* CuAuBi₂Te₆ in Cm, No. 8: HSE06 mean Cu–neighbor distance (4 nearest neighbors) 2.620 angstrom, mean Au–neighbor distance (4 nearest neighbors) 2.736 angstrom
* CuAgHgSiS₄ in Pc, No. 7: HSE06 mean Cu–neighbor distance (4 nearest neighbors) 2.338 angstrom, mean Ag–neighbor distance (4 nearest neighbors) 2.554 angstrom
* Li₂CuSbS₄ in Pc, No. 7: PBEsol mean Cu–neighbor distance (4 nearest neighbors) 2.267 angstrom, mean Li–neighbor distance (4 nearest neighbors) 2.430 angstrom
* CuAg3Cd2Ge2Se4Te4 in P1: HSE06 mean Cu–neighbor distance (4 nearest neighbors) 2.541 angstrom